| formula | symmetry | method | result |
|---|---|---|---|
| monoclinic Co<sub>2</sub>Ba<sub>2</sub>O<sub>5</sub> | No. 15 | r²SCAN+U | energy difference ΔE = E(AFM) − E(FM) with both states in the same structure -238.8 meV per magnetic atom; change in ferromagnetic stabilization energy per 1% increase in volume 5.73 meV per magnetic atom; excess volume ΔV/V of the FM configuration over the antiparallel configuration 1.51 %; FM/AFM ratio of local magnetic moment magnitudes 1.04 |
| orthorhombic FeOF | No. 31 | r²SCAN+rVV10 | energy difference ΔE = E(AFM) − E(FM) with both states in the same structure -394.0 meV per magnetic atom; change in ferromagnetic stabilization energy per 1% increase in volume 10.62 meV per magnetic atom; excess volume ΔV/V of the FM configuration over the antiparallel configuration 3.00 %; FM/AFM ratio of local magnetic moment magnitudes 1.05; percentage loss of antiferromagnetic stabilisation energy (vs FM) under 1% tensile volumetric strain 2.7 %; AFM stabilization energy relative to FM order at identical geometry 394 meV per magnetic atom |
| Ac2NiMnO6 | R-3 | DFT-r2SCAN | energy difference ΔE = E(AFM) − E(FM) with both states in the same structure 49.3 meV per magnetic atom; change in ferromagnetic stabilization energy per 1% increase in volume -1.55 meV per magnetic atom; excess volume ΔV/V of the FM configuration over the antiparallel configuration -0.24 %; FM/AFM ratio of local magnetic moment magnitudes 1.02 |
| monoclinic Fe<sub>2</sub>CuNa<sub>3</sub>O<sub>6</sub> | No. 12 | r²SCAN+U | energy difference ΔE = E(AFM) − E(FM) with both states in the same structure -7.1 meV per magnetic atom; change in ferromagnetic stabilization energy per 1% increase in volume 0.21 meV per magnetic atom; FM/AFM ratio of local magnetic moment magnitudes 1.00; excess volume ΔV/V of the FM configuration over the antiparallel configuration 0.06 %; absolute change in E<sub>AFM</sub> − E<sub>FM</sub> at ΔV/V = +1% 0.21 meV per magnetic atom; magnitude of ΔV/V needed to equalise the energies of the two magnetic phases 28.6 % |
| orthorhombic Co<sub>4</sub>FeY | No. 65 | DFT-r2SCAN | energy difference ΔE = E(AFM) − E(FM) with both states in the same structure 187.5 meV per magnetic atom; change in ferromagnetic stabilization energy per 1% increase in volume 1.13 meV per magnetic atom; FM/AFM ratio of local magnetic moment magnitudes 1.11 |
| orthorhombic CuSiO<sub>3</sub> | No. 51 | r²SCAN+rVV10 | energy difference ΔE = E(AFM) − E(FM) with both states in the same structure -2.4 meV per magnetic atom; change in ferromagnetic stabilization energy per 1% increase in volume 0.00 meV per magnetic atom; FM/AFM ratio of local magnetic moment magnitudes 1.00; excess volume ΔV/V of the FM configuration over the antiparallel configuration 0.00 % |
| rhombohedral VBr<sub>2</sub> | No. 166 | r²SCAN+rVV10 | energy difference ΔE = E(AFM) − E(FM) with both states in the same structure -51.8 meV per magnetic atom; change in ferromagnetic stabilization energy per 1% increase in volume 2.36 meV per magnetic atom; excess volume ΔV/V of the FM configuration over the antiparallel configuration 2.19 %; FM/AFM ratio of local magnetic moment magnitudes 1.02; percentage loss of antiferromagnetic stabilisation energy (vs FM) under 1% tensile volumetric strain 4.6 %; AFM stabilization energy relative to FM order at identical geometry 52 meV per magnetic atom |
| tetragonal ZnPdFe<sub>2</sub>Mn<sub>2</sub> | No. 129 | DFT-r2SCAN | energy difference ΔE = E(AFM) − E(FM) with both states in the same structure -183.0 meV per magnetic atom; change in ferromagnetic stabilization energy per 1% increase in volume 4.20 meV per magnetic atom; FM/AFM ratio of local magnetic moment magnitudes 0.99 |
| orthorhombic TiOBr | No. 59 | DFT-r2SCAN | energy difference ΔE = E(AFM) − E(FM) with both states in the same structure -20.4 meV per magnetic atom; change in ferromagnetic stabilization energy per 1% increase in volume 0.46 meV per magnetic atom; FM/AFM ratio of local magnetic moment magnitudes 1.04; absolute change in E<sub>AFM</sub> − E<sub>FM</sub> at ΔV/V = +1% 0.46 meV per magnetic atom; magnitude of ΔV/V needed to equalise the energies of the two magnetic phases 25.2 % |
| FeIr | Pm-3m | DFT-r2SCAN | energy difference ΔE = E(AFM) − E(FM) with both states in the same structure -145.2 meV per magnetic atom; change in ferromagnetic stabilization energy per 1% increase in volume 8.12 meV per magnetic atom; excess volume ΔV/V of the FM configuration over the antiparallel configuration 1.81 %; FM/AFM ratio of local magnetic moment magnitudes 1.32 |
| orthorhombic Mn<sub>3</sub>CuKSe<sub>4</sub> | No. 67 | DFT-r2SCAN | energy difference ΔE = E(AFM) − E(FM) with both states in the same structure -421.1 meV per magnetic atom; change in ferromagnetic stabilization energy per 1% increase in volume 6.36 meV per magnetic atom; FM/AFM ratio of local magnetic moment magnitudes 1.06 |
| rhombohedral MoCoF<sub>6</sub> | No. 148 | r²SCAN+U | energy difference ΔE = E(AFM) − E(FM) with both states in the same structure -21.8 meV per magnetic atom; change in ferromagnetic stabilization energy per 1% increase in volume 1.08 meV per magnetic atom; excess volume ΔV/V of the FM configuration over the antiparallel configuration 1.48 %; FM/AFM ratio of local magnetic moment magnitudes 1.01; absolute change in E<sub>AFM</sub> − E<sub>FM</sub> at ΔV/V = +1% 1.08 meV per magnetic atom; magnitude of ΔV/V needed to equalise the energies of the two magnetic phases 20.1 % |
| O'3-NiNaO<sub>2</sub> | No. 12 | r²SCAN+U | energy difference ΔE = E(AFM) − E(FM) with both states in the same structure -4.5 meV per magnetic atom; change in ferromagnetic stabilization energy per 1% increase in volume -0.21 meV per magnetic atom; excess volume ΔV/V of the FM configuration over the antiparallel configuration -0.07 %; FM/AFM ratio of local magnetic moment magnitudes 0.98 |
| Fe3Sb | P63/mmc | DFT-PBE | energy difference ΔE = E(AFM) − E(FM) with both states in the same structure 25.5 meV per magnetic atom; change in ferromagnetic stabilization energy per 1% increase in volume 0.56 meV per magnetic atom; excess volume ΔV/V of the FM configuration over the antiparallel configuration 0.42 %; FM/AFM ratio of local magnetic moment magnitudes 1.02 |
| MnFeAs | P4/nmm | DFT-PBE | energy difference ΔE = E(AFM) − E(FM) with both states in the same structure -135.1 meV per magnetic atom; change in ferromagnetic stabilization energy per 1% increase in volume 2.56 meV per magnetic atom; excess volume ΔV/V of the FM configuration over the antiparallel configuration 0.83 %; FM/AFM ratio of local magnetic moment magnitudes 1.07 |
| α-CrO<sub>2</sub>H | No. 160 | DFT-r2SCAN | energy difference ΔE = E(AFM) − E(FM) with both states in the same structure -18.9 meV per magnetic atom; change in ferromagnetic stabilization energy per 1% increase in volume 3.60 meV per magnetic atom; FM/AFM ratio of local magnetic moment magnitudes 1.02; absolute change in E<sub>AFM</sub> − E<sub>FM</sub> at ΔV/V = +1% 3.60 meV per magnetic atom; magnitude of ΔV/V needed to equalise the energies of the two magnetic phases 3.1 % |
| Ni4H | Pm-3m | DFT-r2SCAN | energy difference ΔE = E(AFM) − E(FM) with both states in the same structure 45.4 meV per magnetic atom; change in ferromagnetic stabilization energy per 1% increase in volume 0.39 meV per magnetic atom; excess volume ΔV/V of the FM configuration over the antiparallel configuration 0.26 %; FM/AFM ratio of local magnetic moment magnitudes 1.96 |
| cubic AlCuNiMn | No. 216 | DFT-r2SCAN | energy difference ΔE = E(AFM) − E(FM) with both states in the same structure 75.5 meV per magnetic atom; change in ferromagnetic stabilization energy per 1% increase in volume -0.56 meV per magnetic atom; excess volume ΔV/V of the FM configuration over the antiparallel configuration -0.12 %; FM/AFM ratio of local magnetic moment magnitudes 1.01 |
| orthorhombic CrTlBrCl<sub>2</sub> | No. 63 | DFT-r2SCAN | energy difference ΔE = E(AFM) − E(FM) with both states in the same structure -75.2 meV per magnetic atom; change in ferromagnetic stabilization energy per 1% increase in volume 2.32 meV per magnetic atom; excess volume ΔV/V of the FM configuration over the antiparallel configuration 1.65 %; FM/AFM ratio of local magnetic moment magnitudes 1.01; percentage loss of antiferromagnetic stabilisation energy (vs FM) under 1% tensile volumetric strain 3.1 %; AFM stabilization energy relative to FM order at identical geometry 75 meV per magnetic atom |
| tetragonal VCs<sub>2</sub>F<sub>5</sub> | No. 123 | r²SCAN+U | energy difference ΔE = E(AFM) − E(FM) with both states in the same structure -10.0 meV per magnetic atom; change in ferromagnetic stabilization energy per 1% increase in volume 0.15 meV per magnetic atom; FM/AFM ratio of local magnetic moment magnitudes 1.00; excess volume ΔV/V of the FM configuration over the antiparallel configuration 0.06 %; absolute change in E<sub>AFM</sub> − E<sub>FM</sub> at ΔV/V = +1% 0.15 meV per magnetic atom; magnitude of ΔV/V needed to equalise the energies of the two magnetic phases 68.3 % |
| rhombohedral V<sub>2</sub>AgLiCl<sub>6</sub> | No. 146 | r²SCAN+U | energy difference ΔE = E(AFM) − E(FM) with both states in the same structure -7.0 meV per magnetic atom; change in ferromagnetic stabilization energy per 1% increase in volume 0.88 meV per magnetic atom; excess volume ΔV/V of the FM configuration over the antiparallel configuration 0.35 %; FM/AFM ratio of local magnetic moment magnitudes 1.01; absolute change in E<sub>AFM</sub> − E<sub>FM</sub> at ΔV/V = +1% 0.88 meV per magnetic atom; magnitude of ΔV/V needed to equalise the energies of the two magnetic phases 5.9 % |
| tetragonal CuNi<sub>2</sub>Mn | No. 123 | DFT-PBE | energy difference ΔE = E(AFM) − E(FM) with both states in the same structure 103.0 meV per magnetic atom; change in ferromagnetic stabilization energy per 1% increase in volume -1.76 meV per magnetic atom; excess volume ΔV/V of the FM configuration over the antiparallel configuration -0.37 %; FM/AFM ratio of local magnetic moment magnitudes 1.19 |
| ScMnCo2 | P3m1 | DFT-r2SCAN | energy difference ΔE = E(AFM) − E(FM) with both states in the same structure 26.7 meV per magnetic atom; change in ferromagnetic stabilization energy per 1% increase in volume -0.03 meV per magnetic atom; FM/AFM ratio of local magnetic moment magnitudes 1.05; excess volume ΔV/V of the FM configuration over the antiparallel configuration -0.03 % |
| rhombohedral ZnCo<sub>2</sub>Fe<sub>2</sub> | No. 166 | DFT-r2SCAN | energy difference ΔE = E(AFM) − E(FM) with both states in the same structure 169.1 meV per magnetic atom; change in ferromagnetic stabilization energy per 1% increase in volume -1.03 meV per magnetic atom; excess volume ΔV/V of the FM configuration over the antiparallel configuration -0.67 %; FM/AFM ratio of local magnetic moment magnitudes 1.02 |